Computed values

amorphous form of InGaZnO₄, O atom (bonded to 2 In and 1 Zn at 2.04 to 2.10 Å), defect-free, quenched sample 5 | LAK on r2SCAN geometries (remark: such values missed their lab check; a learned potential made the glass) | ¹⁷O NMR quadrupolar coupling parameter C_Q: 3.53 MHz